formula	symmetry	system	method	result
Ni2CuIn	#123	cell parameters taken from Pd2CuIn	r²SCAN	average nearest-neighbor distance 2.751 Å; avg. NN distance at the Ni site (12 neighbors) 2.792 Å
GaAg3	P-6m2	on the lattice of AuAg3	r²SCAN	average nearest-neighbor distance 2.877 Å; avg. NN distance at the Ga site (12 neighbors) 2.886 Å
Ti3Ru	#71	cell parameters taken from Zr3Ru	r²SCAN	average nearest-neighbor distance 2.748 Å; mean radius of the first coordination shell around the titanium site 3.133 Å
AlNbO4	Pnc2	+2.4% uniaxial strain along [100], other dimensions held	HSE	average nearest-neighbor distance 1.904 Å; minimum distance from Al to its nearest neighbors 1.873 Å; first-shell Al bond distance (max.) 1.993 Å
Mg2ZnSSe2	#156	cell parameters taken from Cd2ZnSSe2	r²SCAN	average nearest-neighbor distance 2.520 Å; avg. NN distance at the Mg site (4 neighbors) 2.581 Å
AuCu2In	Pmmm	on the lattice of AuAg2In	r²SCAN	average nearest-neighbor distance 2.903 Å; avg. NN distance at the Cu site (12 neighbors) 2.964 Å
Ag2AlBS4	#82	ε_biax = +1.5% in the (001) plane, all other strains zero	r²SCAN	average nearest-neighbor distance 2.158 Å; minimum distance from Al to its nearest neighbors 2.283 Å; first-shell Al bond distance (max.) 2.283 Å
In2PdNi	P4/mmm	+4.5% shear strain between [001] and [100]	r²SCAN	average nearest-neighbor distance 2.712 Å; minimum distance from Ni to its nearest neighbors 2.712 Å; first-shell Ni bond distance (max.) 2.830 Å
NbZr2CN2	#107	cell parameters taken from HfZr2CN2	r²SCAN	average nearest-neighbor distance 2.261 Å; avg. NN distance at the Nb site (6 neighbors) 2.296 Å
chalcopyrite ZnGeP2	-	+2.25% shear, axes [100] and [001]	r²SCAN	average nearest-neighbor distance 2.335 Å; minimum distance from Zn to its nearest neighbors 2.353 Å; first-shell Zn bond distance (max.) 2.368 Å
SnPtS2Te2	#156	ε_biax = +2% in the (0001) plane, all other strains zero	r²SCAN+D3(BJ)	average nearest-neighbor distance 2.661 Å; minimum distance from Te to its nearest neighbors 2.673 Å; first-shell Te bond distance (max.) 2.677 Å
Mg2TaIn	#123	cell parameters taken from Mg2HfIn	r²SCAN	average nearest-neighbor distance 3.059 Å; avg. NN distance at the Ta site (12 neighbors) 3.098 Å
TiZr2Se3S3	#1	cell parameters taken from HfZr2Se3S3	r²SCAN+D3(BJ)	average nearest-neighbor distance 2.527 Å; avg. NN distance at the Ti site (6 neighbors) 2.528 Å
SrCaCdAsSb	#36	under uniaxial strain of +2% in the [100] direction, other dimensions fixed	HSE	average nearest-neighbor distance 2.909 Å; minimum distance from Sb to its nearest neighbors 2.949 Å; first-shell Sb bond distance (max.) 3.427 Å
NbAs2	#12	ε_biax = +3% in the (100) plane, all other strains zero	r²SCAN	average nearest-neighbor distance 2.647 Å; minimum distance from As to its nearest neighbors 2.478 Å; first-shell As bond distance (max.) 3.074 Å
LaNi2As2	P-3m1	on the lattice of SrNi2As2	r²SCAN	average nearest-neighbor distance 2.464 Å; avg. NN distance at the La site (6 neighbors) 3.077 Å
TiVRu2Si4	#123	cell parameters taken from TiVNi2Si4	GGA-PBEsol	average nearest-neighbor distance 2.515 Å; avg. NN distance at the Ru site (12 neighbors) 2.582 Å
TiAgAu	I4mm	on the lattice of TiPtAu	GGA-PBEsol	average nearest-neighbor distance 2.743 Å; avg. NN distance at the Ag site (14 neighbors) 2.936 Å
GaAlNAs	#160	+1.2% shear, axes [0001] and [11-20]	GGA-PBEsol	average nearest-neighbor distance 2.083 Å; minimum distance from Ga to its nearest neighbors 1.973 Å; first-shell Ga bond distance (max.) 1.973 Å
NiPd3In2	#164	cell parameters taken from NiCu3In2	r²SCAN	average nearest-neighbor distance 2.602 Å; avg. NN distance at the Pd site (14 neighbors) 2.834 Å
ordered Sc0.25Al0.75N	#38	ε_biax = +2% in the (010) plane, all other strains zero	r²SCAN	average nearest-neighbor distance 1.936 Å; minimum distance from Sc to its nearest neighbors 2.051 Å; first-shell Sc bond distance (max.) 2.083 Å
SrSiSn3	#42	cell parameters taken from SrAlSn3	GGA-PBEsol	average nearest-neighbor distance 2.868 Å; avg. NN distance at the Si site (5 neighbors) 2.763 Å
WMoS4	P-6m2	+4.5% biaxial strain in the (0001) plane, other dimensions held	r²SCAN+D3(BJ)	average nearest-neighbor distance 2.439 Å; minimum distance from S to its nearest neighbors 2.438 Å; first-shell S bond distance (max.) 2.441 Å
HfNb2O7	#205	cell parameters taken from HfV2O7	r²SCAN	average nearest-neighbor distance 1.846 Å; avg. NN distance at the Nb site (4 neighbors) 1.840 Å
Ca3NBi	#194	cell parameters taken from Ca3NSb	HSE	average nearest-neighbor distance 2.554 Å; avg. NN distance at the Bi site (12 neighbors) 3.556 Å
Ba2Ga3Si	#191	ε_biax = -3% in the (11-20) plane, all other strains zero	r²SCAN	average nearest-neighbor distance 2.781 Å; minimum distance from Ba to its nearest neighbors 3.464 Å; first-shell Ba bond distance (max.) 3.534 Å
MgSc2Pd3	#123	under uniaxial strain of +3.6% in the [110] direction, other dimensions fixed	r²SCAN	average nearest-neighbor distance 2.810 Å; minimum distance from Mg to its nearest neighbors 2.807 Å; first-shell Mg bond distance (max.) 3.335 Å
Ta2MoIr	#123	cell parameters taken from Ta2MoCo	r²SCAN	average nearest-neighbor distance 2.708 Å; avg. NN distance at the Ir site (8 neighbors) 2.727 Å
chalcopyrite BeGeN2	-	ε_biax = +1.6% in the (100) plane, all other strains zero	r²SCAN	average nearest-neighbor distance 1.817 Å; minimum distance from Be to its nearest neighbors 1.797 Å; first-shell Be bond distance (max.) 1.799 Å
V3PtS3Se5	#156	cell parameters taken from Sn3PtS3Se5	r²SCAN+rVV10	average nearest-neighbor distance 2.497 Å; avg. NN distance at the V site (6 neighbors) 2.532 Å
ZnSnP2	#160	cell parameters taken from ZnSnAs2	r²SCAN	average nearest-neighbor distance 2.514 Å; avg. NN distance at the P site (4 neighbors) 2.556 Å
Sc2CH2	P-3m1	+1% biaxial strain in the (0001) plane, other dimensions held	r²SCAN	average nearest-neighbor distance 2.166 Å; minimum distance from Sc to its nearest neighbors 2.129 Å; first-shell Sc bond distance (max.) 2.317 Å